Computed values

Q: What does HSE06@PBE give for the rhombohedral ordered SnSe$_{0.5}$Te$_{0.5}$ (11$\bar{2}$0) surface [R$\bar{3}$m] (8.7 Å thick film)?
A: The valence band maximum below the vacuum level is 4.6 eV.

Q: What does PBE give for As at the N position in TiN (1 out of 16)?
A: The D(E) averaged from about 0.4 eV below to about 0.4 eV above E$_F$ is 0.421 states/eV per atom.

Q: What does PBE+D3(BJ) give for P at the S position (next to 3 Ga) in hexagonal ordered In$_{0.5}$Ga$_{0.5}$S [P$\bar{6}$m2] (dopant: P, 6.25%) (remark: doubtful: the moment doesn't fit the electron count, so bands are partly filled on this k-mesh)?
A: The M$_{tot}$ per cell is 0.563 μ_B and the largest local magnetic moment (spin contribution) is 0.098 μ_B.

Q: What does PBE give for the LiNbO3-type LiTaO$_3$ (11$\bar{2}$0) surface (10.4 Å thick film)?
A: The nearest-neighbor distance averaged over all atoms is 1.906 Å, the geometric slab thickness excluding atomic radii is 9.832 Å and the minimum atomic pair distance r$_{min}$ is 1.803 Å.

Task: estimate the PBE+D3(BJ) result for As substituting for Se (site 2 of 5) in Ta2W2Se5Te3 [P3m1] (1 in 15) (remark: doubtful).
Answer: D(E) averaged from about 0.4 eV below to about 0.4 eV above E$_F$ 0.470 states/eV per atom

Q: What does SevenNet-0 (machine-learned potential) give for high-temperature clinoenstatite (MgSiO$_3$) [C2/c]?
A: The formation energy per atom is -2.8 eV/atom.
In experiments on MgSiO3 (enstatite, Pbca), the formation enthalpy is -1547.8 kJ/mol (298 K).

Q: What does LDA give for orthorhombic ordered Sn$_{0.5}$Ge$_{0.5}$ [Fmmm]?
A: The D(E) averaged from about 0.2 eV below to about 0.2 eV above E$_F$ is 0.365 states/eV per atom and the mean Fermi speed is 9.396 10⁵ m/s.

Task: estimate the rev-vdW-DF2 result for a freestanding sheet of rhombohedral Zn$_2$PI [R3m] (2-layer).
Answer: m$_h$* (harmonic average over directions) 0.169 m₀

Task: estimate the revPBE+D3(BJ) result for the (11-20) surface of NaBiS2 [R-3m] (12.2 Å film) (remark: doubtful: it includes the strain energy of another functional's geometry).
Answer: surface formation energy 0.8 J m-2

Q: What does TPSS give for tetragonal Sr$_2$MnO$_4$ [I4/mmm]?
A: The largest local magnetic moment (spin contribution) is 2.529 μ_B.
Measurements on it find an ordered moment of 2.42 μB (K2NiF4 type, for Mn, along c, neutron diffraction).

Q: What does SevenNet-0 (machine-learned potential) give for Al at the Ga position in cubic In$_3$GaBr$_3$ [Pm$\bar{3}$m] (1 out of 4)?
A: The substitution energy is 0.2 eV.

Q: What does MACE-MPA-0 (machine-learned potential) give for a neutral Ag-site vacancy in cubic AuAgIn [F$\bar{4}$3m] (24 atoms per supercell, pure elements as reference)?
A: The ΔE$_f$ is 0.4 eV.

Q: What does r2SCAN give for the tetragonal RuNiSi$_4$ (1 0 1) surface [P4/mmm] (9.6 Å thick film) (remark: doubtful: it includes the strain energy of another functional's geometry)?
A: The surface formation energy is 1.3 J m-2.

Task: estimate the PBEsol result for rhombohedral Li$_2$TaNbO$_6$ [R3].
Answer: m$_h$* (harmonic average over directions) 2.048 m₀ and mixing energy relative to LiTaO$_3$ and LiNbO$_3$ in the R3c structure 1.352 meV atom⁻¹

Task: estimate the PBEsol result for tetragonal Sr$_4$Hf$_3$ZrO$_{12}$ [P4/m] (remark: doubtful).
Answer: m$_h$* (harmonic average over directions) 2.574 m₀

Task: estimate the PBE result for InSe [Pnnm].
Answer: unit-cell parameter a 4.943 Å, b lattice parameter 11.12 Å, c 4.186 Å, volumetric mass density 5.595 g/cm³, nearest-neighbor distance averaged over all atoms 2.675 Å and average bond length from Se to its 3 closest atoms 2.704 Å
In experiments on InSe (phase not stated), the density is 5.55 g/cm³.